[r²SCAN+rVV10] I4/mmm RbAgO(110) on Fm-3m CaF2(110): work of separation = 0.769 J/m², shortest distance across = 2.34 Å, interface dipole = -1.03 eV
[r²SCAN+rVV10 with HSE06 band edges] Sr(111) on CaF2(110) (fluorite structure): electron barrier = 1.91 eV
[r²SCAN+rVV10 with HSE06 band edges] film of triclinic HfZrO4(001) [baddeleyite (001)] on GeSb2Te4(0001): valence offset (film less substrate) = -3.54 eV, conduction offset (film less substrate) = 1.60 eV
[r²SCAN+rVV10] In(101)/Cu3Al(100) interface, fit 4: work of separation = 1.73 J/m², shortest distance across = 2.50 Å, contact potential = -0.926 eV
[r²SCAN+rVV10] MoP(10-11)/Sm2O2Te(101) interface (remark: this method failed a lab check: work of separation): work of separation = 1.26 J/m²
[r²SCAN+rVV10 with HSE06 band edges] Cmce BaSiN2(010) on P-4m2 Si3Ge(112) [diamond structure (110)]: valence offset (film less substrate) = -0.297 eV, conduction offset (film less substrate) = 3.02 eV
[r²SCAN+rVV10 with HSE06 band edges] Pm-3m Pd3Sn(100) on P-421m BaTe3(001) (remark: this method failed a lab check: a barrier's change between two metals on one substrate): electron barrier = 0.249 eV, hole barrier = 1.13 eV
[r²SCAN+rVV10] AgBr(100)/BaZrO3(100) interface: work of separation = 0.912 J/m², shortest distance across = 2.78 Å, interface dipole = 1.70 eV